Task: estimate the PBEsol + Landauer transport result for the hcp Ru(0001) / δ-Ni2Si(010) junction (lower crystal first, 11:2 ratio of surface cells, max. strain 1.8%, 1° between close-packed directions of adjacent crystals) (remark: the same calculation in r2SCAN missed its lab check on sharp joins of pure metals; an idealized interface).
Answer: areal resistance 1.50 fΩ m², average reflection probability R for electrons incident from the lower Ru side 76.6 %, mean electron reflection probability for incidence from the upper Ni2Si 41.4 % and conductance per area from the Landauer formula 0.3945 ×10¹⁵ S/m²

Q: What does r²SCAN + Landauer transport give for the asymmetric 88° grain boundary (-3 -4 1)/(1 2 -1) in FeB-type TiSi (remark: this method missed its lab check on pure metals' clean boundaries; a form of nearly equal energy has another resistance; may not be converged)?
A: The areal resistance is 5.95 fΩ m², the mean probability of electron backscattering at the interface is 59.2 % and the conductance per area from the Landauer formula is 0.09951 ×10¹⁵ S/m².

Q: What does LAK + Landauer transport give for the Σ19 (331)[1-10] symmetric tilt grain boundary in fcc Al (remark: the same calculation in r2SCAN missed its lab check)?
A: The areal resistance is 0.384 fΩ m², the mean probability of electron backscattering at the interface is 34.1 % and the conductance per area from the Landauer formula is 0.8886 ×10¹⁵ S/m².

Task: estimate the PBEsol + Landauer transport result for the CsCl-type RuAl(110) / about 5 Å of melt-quenched TiN / CsCl-type RuAl(110) junction (energetically most favorable of 3 small supercell samples, bottom-to-top layer order, in-plane alignment with close-packed rows parallel) (remark: the same calculation in r2SCAN missed its lab check on sharp joins of pure metals; a learned potential made the glass; the film has reacted with the leads).
Answer: areal resistance 4.72 fΩ m², mean probability of electron backscattering at the interface 86.6 % and conductance per area from the Landauer formula 0.1833 ×10¹⁵ S/m²

Q: What does PBEsol + Landauer transport give for the asymmetric 70° grain boundary (-1 -4 5 14)/(3 -2 -1 0) in hcp Zn (remark: the same calculation in r2SCAN missed its lab check; a lower structure may exist; may depend on the cell's size)?
A: The areal resistance is 0.686 fΩ m², the 1 − T̄ for electrons incident from the (-1 -4 5 14) grain (T̄ = mean transmission probability) is 39.6 %, the 1 − T̄ for electrons incident from the (3 -2 -1 0) grain (T̄ = mean transmission probability) is 32.4 % and the conductance per area from the Landauer formula is 0.5250 ×10¹⁵ S/m².

Q: What does LAK + Landauer transport give for the Σ55 (756)[11-2] symmetric tilt grain boundary in bcc Nb (remark: the same calculation in r2SCAN missed its lab check)?
A: The areal resistance is 0.514 fΩ m², the mean probability of electron backscattering at the interface is 48.7 % and the conductance per area from the Landauer formula is 0.9474 ×10¹⁵ S/m².

Task: estimate the PBEsol + Landauer transport result for the Σ77 (8-23)[11-2] symmetric tilt grain boundary in CsCl-type NiAl (remark: the same calculation in r2SCAN missed its lab check on pure metals' clean boundaries).
Answer: areal resistance 0.528 fΩ m², mean probability of electron backscattering at the interface 35.0 % and conductance per area from the Landauer formula 0.6627 ×10¹⁵ S/m²

Q: What does PBEsol + Landauer transport give for the Si-terminated fluorite CoSi2(111) / 4 atomic planes of bcc Mo(110) / Si-terminated fluorite CoSi2(111) junction (listed from the bottom up, matched at 8:15:8 surface cells, strained by up to 3%, each crystal's close-packed rows turned from the last one's by 5° then 5°, the two leads aligned) (remark: the same calculation in r2SCAN missed its lab check on sharp joins of pure metals; an idealized interface)?
A: The areal resistance is 2.60 fΩ m², the mean probability of electron backscattering at the interface is 68.3 % and the conductance per area from the Landauer formula is 0.2623 ×10¹⁵ S/m².

Q: What does PBEsol + Landauer transport give for the Σ89 (850)[001] symmetric tilt grain boundary in fcc Rh (remark: the same calculation in r2SCAN missed its lab check)?
A: The areal resistance is 0.322 fΩ m², the mean probability of electron backscattering at the interface is 42.9 % and the conductance per area from the Landauer formula is 1.331 ×10¹⁵ S/m².

Task: estimate the r²SCAN + Landauer transport result for fcc-Ag Σ9(221) GB (symmetric tilt, [1-10] axis) (remark: this method missed its lab check).
Answer: areal resistance 0.249 fΩ m², mean probability of electron backscattering at the interface 18.0 % and conductance per area from the Landauer formula 0.7234 ×10¹⁵ S/m²

Q: What does PBEsol + Landauer transport give for the Σ33 (441)[1-10] symmetric tilt grain boundary in rock-salt TiN (remark: the same calculation in r2SCAN missed its lab check on pure metals' clean boundaries)?
A: The areal resistance is 0.722 fΩ m², the mean probability of electron backscattering at the interface is 47.9 % and the conductance per area from the Landauer formula is 0.6636 ×10¹⁵ S/m².

Q: What does LAK + Landauer transport give for the (40-45) TB in TaN (WC structure) (remark: the same calculation in r2SCAN missed its lab check on pure metals' clean boundaries; a lower structure may exist; sensitive to the cell, as the crystal has few channels)?
A: The areal resistance is 85.0 fΩ m², the mean probability of electron backscattering at the interface is 66.8 % and the conductance per area from the Landauer formula is 0.007862 ×10¹⁵ S/m².

Task: estimate the PBEsol + Landauer transport result for the Σ41 (443)[1-10] symmetric tilt grain boundary in bcc Mo (remark: the same calculation in r2SCAN missed its lab check).
Answer: areal resistance 0.859 fΩ m², mean probability of electron backscattering at the interface 51.7 % and conductance per area from the Landauer formula 0.6026 ×10¹⁵ S/m²

Q: What does r²SCAN + Landauer transport give for the asymmetric 41.0° grain boundary (1 -11 7)/(3 -3 1) (Σ57) in CsCl-type RuAl (remark: this method missed its lab check on pure metals' clean boundaries; a form of nearly equal energy has another resistance)?
A: The areal resistance is 1.34 fΩ m², the 1 − T̄ for electrons incident from the (1 -11 7) grain (T̄ = mean transmission probability) is 64.3 %, the 1 − T̄ for electrons incident from the (3 -3 1) grain (T̄ = mean transmission probability) is 64.9 % and the conductance per area from the Landauer formula is 0.4820 ×10¹⁵ S/m².

Q: What does r²SCAN + Landauer transport give for the hcp Ru(0001) / one sheet of 2H-MoS2 / hcp Ru(0001) junction (listed from the bottom up, matched at 4:3:4 surface cells, strained by up to 1%, each crystal's close-packed rows turned from the last one's by 30° then 30°, taking the sheet's zigzag rows) (remark: this method missed its lab check on sharp joins of pure metals; an idealized interface)?
A: The areal resistance is 1.93 fΩ m², the mean probability of electron backscattering at the interface is 76.5 % and the conductance per area from the Landauer formula is 0.3965 ×10¹⁵ S/m².

Q: What does PBEsol+SOC + Landauer transport give for the Σ75 (7-51)[11-2] symmetric tilt grain boundary in fcc Au (remark: the same calculation in r2SCAN missed its lab check; may include another fault beside the boundary; a lower structure may exist; may depend on the cell's size; the boundary is a wide layer; the boundary changed form in its last relaxation)?
A: The areal resistance is 0.0986 fΩ m², the mean probability of electron backscattering at the interface is 8.07 % and the conductance per area from the Landauer formula is 0.8189 ×10¹⁵ S/m².

Task: estimate the r²SCAN + Landauer transport result for the bcc Mo(110) / about 10 Å of melt-quenched W5Si3 / bcc Mo(110) junction (the lowest in energy of 3 small samples, listed from the bottom up, close-packed rows parallel) (remark: this method missed its lab check on sharp joins of pure metals; a learned potential made the glass; the film is partly ordered).
Answer: areal resistance 2.81 fΩ m², mean probability of electron backscattering at the interface 76.5 % and conductance per area from the Landauer formula 0.2725 ×10¹⁵ S/m²

Task: estimate the LAK + Landauer transport result for the (323) twin boundary in MoSi2 with the C11b structure (remark: the same calculation in r2SCAN missed its lab check on pure metals' clean boundaries; sensitive to the cell, as the crystal has few channels).
Answer: areal resistance 25.7 fΩ m², mean probability of electron backscattering at the interface 74.1 % and conductance per area from the Landauer formula 0.02886 ×10¹⁵ S/m²

Q: What does PBEsol + Landauer transport give for the asymmetric tilt boundary between (0 1 -1) and (-5 8 -3) planes of two fcc Cu grains rotated by 38.2° about [111] (remark: the same calculation in r2SCAN missed its lab check)?
A: The areal resistance is 0.187 fΩ m², the 1 − T̄ for electrons incident from the (0 1 -1) grain (T̄ = mean transmission probability) is 19.1 %, the 1 − T̄ for electrons incident from the (-5 8 -3) grain (T̄ = mean transmission probability) is 16.5 % and the conductance per area from the Landauer formula is 0.9507 ×10¹⁵ S/m².

Task: estimate the PBEsol+SOC + Landauer transport result for the rock-salt TaC(001) / hcp Ru(0001) junction (lower crystal first, 3:5 ratio of surface cells, max. strain 2.5%, 14° between close-packed directions of adjacent crystals) (remark: the same calculation in r2SCAN missed its lab check on sharp joins of pure metals; an idealized interface).
Answer: areal resistance 1.10 fΩ m², average electron reflection probability R from the lower TaC side 45.1 %, average electron reflection coefficient, incident from the top Ru 69.3 % and conductance per area from the Landauer formula 0.5182 ×10¹⁵ S/m²

Q: What does LAK + Landauer transport give for the asymmetric 26.5° grain boundary (7 -12 4)/(-13 -6 2) (Σ19) in fcc Ir (remark: the same calculation in r2SCAN missed its lab check)?
A: The areal resistance is 0.636 fΩ m², the 1 − T̄ for electrons incident from the (7 -12 4) grain (T̄ = mean transmission probability) is 55.6 %, the 1 − T̄ for electrons incident from the (-13 -6 2) grain (T̄ = mean transmission probability) is 56.4 % and the conductance per area from the Landauer formula is 0.8801 ×10¹⁵ S/m².

Task: estimate the r²SCAN + Landauer transport result for the C54 TiSi2(001) / about 5 Å of melt-quenched TiN / C54 TiSi2(001) junction (mean of 3 small samples, listed from the bottom up, close-packed rows parallel, with a the shortest axis and c the longest) (remark: this method missed its lab check on sharp joins of pure metals; a learned potential made the glass; the film has reacted with the leads).
Answer: areal resistance 3.84 fΩ m²

Task: estimate the r²SCAN + Landauer transport result for the CsCl-type RuAl(110) / MnP-type NiSi(010) junction (lower crystal first, 9:4 ratio of surface cells, max. strain 2%, 9° between close-packed directions of adjacent crystals) (remark: this method missed its lab check on sharp joins of pure metals; an idealized interface; may not be converged; it has moments that may be an artifact; a lower structure may exist).
Answer: areal resistance 2.23 fΩ m², average electron reflection probability R from the lower RuAl side 78.8 %, mean electron reflection probability for incidence from the upper NiSi 48.2 % and conductance per area from the Landauer formula 0.2847 ×10¹⁵ S/m²

Q: What does r²SCAN + Landauer transport give for the Σ51 (551)[1-10] symmetric tilt grain boundary in rock-salt TiC (remark: this method missed its lab check on pure metals' clean boundaries)?
A: The areal resistance is 8.69 fΩ m², the mean probability of electron backscattering at the interface is 73.7 % and the conductance per area from the Landauer formula is 0.08481 ×10¹⁵ S/m².